DFT results

1. (0001) Nb3 S6 Ti1 surface (P6₃22), top layer a half layer of Ti, then 3 S: r²SCAN outward relaxation of surface Ti atoms relative to the slab center -0.21 Å
2. corundum Al₂O₃, diffusion of Al-site Sn via Al vacancies, -2 charge state: RPA+ on HSE06's orbitals (remark: 1 of the search's elastic bands or relaxations gave no result, which could hide a lower path; this method missed its lab check) hopping barrier within the (0 0 1) plane 2.48 eV
3. (100) Mg1 N4 Zr3 surface (I4/mmm), top layer Mg1 N4 Zr3, then Mg1 N4 Zr3: r²SCAN WF 2.06 eV
4. (001) Ba6 Bi3 O2 surface (I4/mmm), top layer Ba, then Bi: r2SCAN+rVV10 surface energy per unit area 0.32 J m⁻²
5. CuAlBr4 (P-42c), Tm on Cu's site: r2SCAN+rVV10 with HSE06 band edges emission linewidth at 300 K for electron capture by the +1 charge state 0.61 eV
6. N1 O1 S2 Y3 (C2/m), N_S defect, site 4i at 0.22 0 0.15: r2SCAN with HSE06 band edges 0–0 transition energy for electron capture starting from charge state 0 2.33 eV, relaxation energy E_rel (electron capture, initial charge 0) 0.68 eV, avg. phonon energy (e⁻ capture at q = 0) 39 meV, Huang–Rhys factor S (lower bound, electron capture, q = 0) 17.2, classical barrier height E_b for radiationless electron capture at defect charge 0 1.01 eV, photoluminescence peak energy for radiative recombination of a conduction-band electron with the defect in charge state 0 1.65 eV
7. (111) half-Heusler GdPtSb surface, top layer Gd, then Pt, from the bulk band edges: HSE06 ionization energy 2.80 eV
8. (100) Cs₃SbS₄·H₂O surface (P2₁/c), top layer S, then Cs, from the bulk band edges: r2SCAN+rVV10 ionization energy 5.35 eV
9. Cu1 In1 S5 Zn3 (P1), Zn_In defect, site 1a at 0.5 0.06 0.8, in the growth that favours it most: r2SCAN with HSE06 band edges formation energy with the Fermi level at midgap -0.01 eV
10. calcium ferrite-type MgAl₂O₄ (Pnma), Oᵢ defect: r2SCAN with HSE06 band edges (remark: further charges may be stable) (2+/1+) CTL above the VBM 0.25 eV, (2+/1+) CTL below the CBM 6.89 eV, (1+/0) CTL above the VBM 0.46 eV, (1+/0) CTL below the CBM 6.68 eV, (0/2−) CTL above the VBM 4.12 eV, (0/2−) CTL below the CBM 3.01 eV
11. (100) Ge1 La1 Rh2 Sn1 surface (P4/nmm), top layer Ge1 La1 Rh2 Sn1, then Ge1 La1 Rh2 Sn1: r²SCAN WF 3.91 eV
12. Al1 Au1 Te2 (Ibam), V_Al defect, in the growth that favours it most: r2SCAN+rVV10 with HSE06 band edges formation energy in the +1 charge state with the Fermi level at the valence band maximum 1.84 eV, formation energy in the 0 charge state with the Fermi level at the valence band maximum 2.04 eV, formation energy in the -1 charge state with the Fermi level at the valence band maximum 2.52 eV, formation energy in the -2 charge state with the Fermi level at the valence band maximum 3.69 eV, formation energy in the -3 charge state with the Fermi level at the valence band maximum 5.04 eV
13. Co2 In1 Zr2 (P4/mbm), dilute La impurity: r²SCAN (remark: it replaces Zr; with a chemical potential of -0.52 eV for the replaced atom) enthalpy of solution from the pure element 0.78 eV
14. m-HfO₂, Lu_Hf–Si_Hf complex: r²SCAN (remark: some electrons of Lu_Hf–Si_Hf(-2) may be the host's own) association energy (Lu_Hf¹⁻ + Si_Hf¹⁻ -> (Lu_Hf-Si_Hf)²⁻, positive = bound) 0.09 eV
15. Br6 K2 Se1 (P4/mnc), V_Br defect, site 8h at 0.21 0.3 0, in equilibrium with the phases into which the crystal would decompose: r2SCAN+rVV10 with HSE06 band edges formation energy in the +1 charge state with the Fermi level at the valence band maximum -0.42 eV, formation energy in the 0 charge state with the Fermi level at the valence band maximum 0.81 eV, formation energy in the -1 charge state with the Fermi level at the valence band maximum 2.48 eV
16. Rb3Mn2Cl7 (I4/mmm), (112) surface, ending in half a plane of Cl over Cl, Rb, half a plane of Cl and Mn: r2SCAN+U+rVV10 surface energy per unit area 0.38 J m⁻²
17. Ba1 F6 Sn1 (R3̄), Ni_Sn defect: HSE06 (2−/4−) CTL above the VBM 7.15 eV, (2−/4−) CTL below the CBM 0.69 eV
18. MgGaF5 (C2221), (010) surface, ending in 2 F over Mg, from the bulk band edges: r²SCAN ionization energy 8.28 eV
19. (211) Au3 Bi4 La3 surface (I4̄3d), top layer Bi, then La, from the bulk band edges: HSE06 ionization energy 4.19 eV
20. (110) Cl4 K2 Pd1 surface (P4/mmm), top layer a half layer of K, then Cl: r2SCAN+rVV10 mean of the two principal surface stresses (tension positive) -0.1 N/m
21. NiAs-type MgTe (P63/mmc), Te vacancy: HSE06 (remark: further charges may be stable) (2+/1+) CTL above the VBM 1.42 eV, (2+/1+) CTL below the CBM 0.09 eV
22. Ag2 In1 O4 Sc1 (P3̄m1), V_Sc defect: HSE06 (1−/2−) CTL above the VBM 0.65 eV, (1−/2−) CTL below the CBM 1.53 eV, (2−/3−) CTL above the VBM 1.32 eV, (2−/3−) CTL below the CBM 0.86 eV
23. B1 Li3 S3 (Pnma), F_S defect, site 4c at 0.3 0.25 0.16: r2SCAN with HSE06 band edges number of unpaired spins in charge state +1 0.00, number of unpaired spins in charge state 0 1, number of unpaired spins in charge state -1 0.00
24. (101̄0) Ag2 Ba1 Ca1 Sb2 surface (P3̄m1), top layer a half layer of BaCa, then AgSb: r2SCAN+rVV10 surface energy per unit area 0.98 J m⁻²